DFT results

Calculations on the (111) surface of Ni (Fm-3m) (10.0 Å film) with PBEsol yield a mean nearest-neighbour (NN) spacing of 2.431 Å, a vertical distance between the film's topmost and bottommost nuclei of 7.940 Å and a smallest interatomic separation of 2.427 Å.

Calculations on a (110)-oriented tetragonal AlAg4 surface (I4/m, No. 87) (film thickness 13.5 Å) with r2SCAN yield a mean nearest-neighbour (NN) spacing of 2.771 Å, a vertical distance between the film's topmost and bottommost nuclei of 12.29 Å and a smallest interatomic separation of 2.693 Å.

With PBEsol, we obtain for a slab cut parallel to the (100) plane of Pt4Rh4Ru (~8 Å thick, indexed on the ordered crystal's axes, outermost Pt replaced by Co) a mean nearest-neighbour (NN) spacing of 2.543 Å, a distance between the outermost atomic planes of 6.501 Å and a distance from a substituted site to the nearest host atom in the film of 2.519 Å.

With r2SCAN+rVV10, we obtain for a two-dimensional (2D) nanosheet of orthorhombic Si2Se (Cmcm, No. 63) (3-layer-thick film) a mean nearest-neighbour (NN) spacing of 2.315 Å, a distance between the outermost atomic planes of 26.41 Å and an average interlayer distance d of 9.709 Å.

Calculations on a (110)-oriented AuCd-type PtMo surface (film thickness 4.6 Å) with PBEsol yield a mean nearest-neighbour (NN) spacing of 2.522 Å, a vertical distance between the film's topmost and bottommost nuclei of 3.261 Å and a smallest interatomic separation of 2.477 Å.

Calculations on a (10-10) film of YAgSn (about 8 Å thick, with Cd for the outermost Ag) with PBEsol yield a mean nearest-neighbour (NN) spacing of 2.916 Å, a distance between the outermost atomic planes of 7.234 Å and a distance from a substituted site to the nearest host atom in the film of 2.980 Å.

With r2SCAN+D3(BJ), we obtain for a two-dimensional (2D) nanosheet of monoclinic SnV2HfS8 (Pm, No. 6) (1L) a mean nearest-neighbour (NN) spacing of 2.413 Å, a distance between the outermost atomic planes of 3.030 Å, a cell length a of 3.483 Å and a length of lattice vector b of 12.04 Å.

Calculations on a (100)-oriented tetragonal Hf4GeSi surface (I422, No. 97) (film thickness 6.5 Å) with r2SCAN yield a mean nearest-neighbour (NN) spacing of 2.686 Å, a vertical distance between the film's topmost and bottommost nuclei of 4.957 Å and a smallest interatomic separation of 2.616 Å.

With HSE06, we obtain for a (010)-oriented orthorhombic Al2AsSb surface (Pmc2_1, No. 26) (film thickness 7.2 Å) a mean nearest-neighbour (NN) spacing of 2.514 Å, a vertical distance between the film's topmost and bottommost nuclei of 5.331 Å and a smallest interatomic separation of 2.471 Å.

With r2SCAN, we obtain for a (110)-oriented tetragonal Zn4Ag3Rh surface (P4/mmm, No. 123) (film thickness 10.8 Å) a mean nearest-neighbour (NN) spacing of 2.642 Å, a vertical distance between the film's topmost and bottommost nuclei of 8.803 Å and a smallest interatomic separation of 2.505 Å.

With r2SCAN, we obtain for the (110) surface of CsCl-type LuCd (Pm-3m) (15.3 Å film) a mean nearest-neighbour (NN) spacing of 3.146 Å, a vertical distance between the film's topmost and bottommost nuclei of 12.90 Å and a smallest interatomic separation of 3.138 Å.

With r2SCAN, we obtain for a (10-11)-oriented hexagonal close-packed aluminum surface (film thickness 10.9 Å) a mean nearest-neighbour (NN) spacing of 2.814 Å, a vertical distance between the film's topmost and bottommost nuclei of 8.973 Å and a smallest interatomic separation of 2.809 Å.

Calculations on a slab cut parallel to the (11-20) plane of Ag3Pt (~8 Å thick ({110} of the parent cubic lattice), outermost Ag replaced by Cu) with PBEsol yield a mean nearest-neighbour (NN) spacing of 2.574 Å, a distance between the outermost atomic planes of 6.500 Å and a distance from a substituted site to the nearest host atom in the film of 2.549 Å.

With r2SCAN, we obtain for a (0001)-oriented hexagonal SnGa2Au2 surface (P6_3/mmc, No. 194) (film thickness 6.4 Å) a mean nearest-neighbour (NN) spacing of 2.653 Å, a vertical distance between the film's topmost and bottommost nuclei of 4.656 Å and a smallest interatomic separation of 2.583 Å.

With PBEsol, we obtain for a (0001) film of Ta2WCo9 (about 12 Å thick ({111} on the underlying cubic axes), with Ru for the outermost Co) a mean nearest-neighbour (NN) spacing of 2.508 Å, a distance between the outermost atomic planes of 10.48 Å and a distance from a substituted site to the nearest host atom in the film of 2.528 Å.

With PBEsol, we obtain for the (010) surface plane of orthorhombic uranium diarsenide (UAs2) (Pnma, No. 62) (film thickness 7.6 Å) a mean nearest-neighbour (NN) spacing of 2.677 Å, a vertical distance between the film's topmost and bottommost nuclei of 6.113 Å and a smallest interatomic separation of 2.480 Å.